When $\mathrm{Cd_{Ga}}$ (site 3 of 3) in ordered Ga$_{0.5}$Al$_{0.5}$As (P3m1, no. 156) (site fraction 1/9) is calculated with MACE-MPA-0+D3(BJ) (machine-learned potential), the substitutional energy is 1.09 eV.
We ran GGA-PBE on MoPBr (R3m) and found that its calculated E$_{gap}$ is 0.00 eV.